When RaSnCl5F (space group Cm) is calculated with r2SCAN+SOC (remark: doubtful: the cell and its end members may not have kept one structure), the energy relative to the composition-weighted average of RaSnF6 and RaSnCl6 in their R-3 forms is 3.033 meV per atom.